CrFeAs2 (#58), (110) face
functional: r2SCAN meta-GGA
surface formation energy: 1.03 J/m²

NdPd2O4 (I41/a), (112) surface
functional: r2SCAN meta-GGA
surface formation energy: 1.57 J/m²

Si2BP (#115), (110) face
functional: r2SCAN meta-GGA
surface formation energy: 1.71 J/m²

Dy3Cu3Sb4 (#220), (310) face
functional: r2SCAN meta-GGA
remark: perhaps lowered by a distortion
surface formation energy: 1.05 J/m²

Fe3CoB4 (Pm), (012) surface
functional: r2SCAN meta-GGA
surface formation energy: 2.13 J/m²

Tl2Te3 (dithallium tritelluride) (#15), (10-1) face
functional: r2SCAN meta-GGA
surface formation energy: 0.16 J/m²

ScRu6P4 (#187), (11-21) face
functional: r2SCAN meta-GGA
surface formation energy: 2.12 J/m²

NbMn2 (#194), (10-11) face
functional: r2SCAN meta-GGA
surface formation energy: 2.41 J/m²

Y2Ag3 (#139), (001) face
functional: r2SCAN meta-GGA
surface formation energy: 1.15 J/m²

Hf4GaC3 (#194), (10-11) face
functional: r2SCAN meta-GGA
surface formation energy: 2.34 J/m²

Ta3AlC2 MAX phase, (20-21) face
functional: r2SCAN meta-GGA
surface formation energy: 2.47 J/m²

K2NiF4-type Sr2CoO4, (001) face
functional: r2SCAN meta-GGA
surface formation energy: 0.63 J/m²

Fe2Ni (#63), (021) face
functional: r2SCAN meta-GGA
surface formation energy: 2.60 J/m²

AgGa5S8 (#81), (100) face
functional: r2SCAN meta-GGA
surface formation energy: 0.50 J/m²

Ir2Ge3 (#167), (10-14) face
functional: r2SCAN meta-GGA
surface formation energy: 1.14 J/m²

ScSb3S6 (#148), (14-50) face
functional: r2SCAN+rVV10
surface formation energy: 0.28 J/m²

RbIrS2 (#166), (10-17) face
functional: r2SCAN+rVV10
surface formation energy: 0.75 J/m²

SrZnAsF (#129), (103) face
functional: r2SCAN meta-GGA
surface formation energy: 0.71 J/m²

NbAs (niobium arsenide) (#109), (107) face
functional: r2SCAN+rVV10
surface formation energy: 2.32 J/m²

Ag2CuTaTe4 (#111), (001) face
functional: r2SCAN+rVV10
surface formation energy: 0.48 J/m²

Ho2Tm2Ir3 (R-3m), (0001) surface
functional: r2SCAN meta-GGA
surface formation energy: 0.94 J/m²

Hg5Pb (#59), (111) face
functional: r2SCAN+rVV10
surface formation energy: 0.51 J/m²

CaCdPb (#189), (10-11) face
functional: r2SCAN meta-GGA
surface formation energy: 0.69 J/m²

Co2FeSi (Fm-3m), (331) surface
functional: r2SCAN meta-GGA
surface formation energy: 2.60 J/m²